Simulation summary

1. AgZnGaTe3 [Cc]: HSE06 theoretical least direct gap 1.11 eV, theoretical band gap with spin-orbit coupling 0.89 eV
2. (011)-oriented beta-NiC2O4 surface: HSE06, as a correction to r2SCAN+rVV10 (remark: about 0.3 eV less on a face of like energy) ionisation energy by HSE06 9.02 eV, electron affinity by HSE06 at the most stable face 4.10 eV